Computed values

According to GGA-PBEsol, a coherent rutile TiO<sub>2</sub>/ZrO<sub>2</sub> multilayer with periodic (110) stacking (2 and 2 cation planes in turn, stress-free, space group P-1) (remark: not checked against measurements) has a theoretical E<sub>gap</sub> of 2.4 eV.
At the GGA-PBEsol level, a coherent rutile TiO<sub>2</sub>/GeO<sub>2</sub> multilayer with periodic (001) stacking (1 and 1 cation planes in turn, stress-free, space group Cmmm) (remark: not checked against measurements) shows a theoretical E<sub>gap</sub> of 1.2 eV.
According to HSE06 on r2SCAN+rVV10 geometries, Pca2₁ Hf<sub>0.5</sub>Zr<sub>0.5</sub>O<sub>2</sub> with 6.25% C on the cation sites (stress-free, one quasi-random Hf15Zr15C2O64 cell, uniform polarization reversal with oxygen crossing the cation planes, through Pbcm) has a theoretical E<sub>gap</sub> (at the transition state) of 5.2 eV.
According to HSE06 on r2SCAN+rVV10 geometries, wurtzite-structure AlN containing 16.7 at.% calcium and 16.7 at.% hafnium relative to total cations (stress-free, one quasi-random Al32Ca8Hf8N48 cell, lowest unconstrained path found for polarization reversal in 48 formula units) has a theoretical E<sub>gap</sub> (at the transition state) of 2.9 eV.
According to GGA-PBEsol, tetragonal (P42/nmc) Hf0.5Zr0.5O2 with Gd on 6.25% of the cation sites and compensating vacancies on 1.56% of the O sites (clamped to the polar phase's (111) plane at +1% biaxial strain, in its own lowest orientation, one quasi-random Hf15Zr15Gd2O63 cell) (remark: not checked against measurements; the tetragonal cell is distorted, and is tetragonal only on average; 4f levels left out) has a theoretical E<sub>gap</sub> (counting any defect levels) of 4.1 eV.
At the DD-PBE0 on r2SCAN+rVV10 geometries level, perovskite SrTiO<sub>3</sub>:Ba (1 Ba_Sr per 4 f.u.) ((111) film at 0% biaxial strain, space group Pm) (remark: not checked against measurements; for one orientation of the dopants) shows a theoretical E<sub>gap</sub> of 3.5 eV.
At the HSE06 on r2SCAN+rVV10 geometries level, polar orthorhombic (Pca21) ZrO2 with Mg on 3.12% of the cation sites and compensating vacancies on 1.56% of the O sites (clamped to the polar phase's (001) plane at -2% biaxial strain, in its own lowest orientation, one quasi-random Zr31MgO63 cell) (remark: not checked against measurements) shows a theoretical E<sub>gap</sub> (counting any defect levels) of 5.2 eV.
According to HSE06 on r2SCAN+rVV10 geometries, lutetium-doped zinc blende Al<sub>0.83</sub>Sc<sub>0.17</sub>N, 16.7 at.% on the cation sublattice (stress-free, one quasi-random Al32Sc8Lu8N48 cell) (remark: this method missed its lab check) has a theoretical E<sub>gap</sub> (counting any defect levels) of 3.9 eV.